When the etch step (*Si)SnF3 + HF(g) → *SiH + SnF4(g) (HF breaking the last Sn-Si back bond; once the site has reacted with 2 F2; Sn in place of the reacting Si atom) on Si(100)-2×1 with the dangling bond of every dimer atom saturated by one F (simulation box with 1.18 nm² in-plane area) is calculated with r²SCAN+rVV10 (remark: may include the relief of strain in an etched pit), the zero-point correction to the reaction energy (from the separated reactants to the separated products) is -0.01 eV.